NiCu5 (space group P2/m), (001) facet, 6.2 Å film / EAM (force field) / surface energy σ: 1.46 J/m2
α-MoSi2 (space group I4/mmm), (110) facet, 11.4 Å film / PET-OMat-S (machine-learned potential) / surface energy σ: 1.96 J/m2
NaMgF3 (space group Pnma), (001) facet, 8.0 Å film / r2SCAN meta-GGA / surface energy σ: 0.80 J/m2
CrB-type SrSi, (001) facet, 12.2 Å film / GGA-PBE / surface energy σ: 0.58 J/m2